{"compound": "clean (110)-oriented tungsten surface", "system": "one impact of a neutral 35 eV Ar atom, incident along the normal, aimed at a point 0.1 Å from the middle of the widest gap between the top atoms, on a line that passes 1.57 Å from W at the top and 1.73 Å from W at the top, slab at 0 K, at the moment of the greatest force on the projectile", "method": "r2SCAN molecular dynamics", "remark": "one trajectory, not a mean", "instantaneous force on the projectile [eV/Å]": 25.4, "d(projectile–nearest W) [Å]": 1.78, "instantaneous penetration depth of the projectile from the topmost host atom (negative above it) [Å]": -0.74, "kinetic energy carried by the projectile [eV]": 18.23}